When Al on Hf's site next to La on Hf's site in monoclinic HfO2 (P21/c) (charge -2) is calculated with r2SCAN (remark: such values missed their lab check), the initial-state ΔBE(O 1s) vs. defect-free crystal (single atom at r = 1.0 Å from defect center) is -1.14 eV, the initial-state ΔBE(O 1s) vs. defect-free crystal (single atom at r = 2.0 Å from defect center) is -0.45 eV, the initial-state ΔBE(O 1s) vs. defect-free crystal (single atom at r = 2.3 Å from defect center) is -0.55 eV, the initial-state ΔBE(O 1s) vs. defect-free crystal (single atom at r = 2.6 Å from defect center) is -0.52 eV, the initial-state ΔBE(O 1s) vs. defect-free crystal (single atom at r = 3.1 Å from defect center) is -0.66 eV and the oxygen 1s initial-state core-level shift (CLS) in binding energy with respect to the pristine crystal, for the one atom with the lower value among 2 inequivalent types 3.2 Å from the center of the defect is -0.73 eV.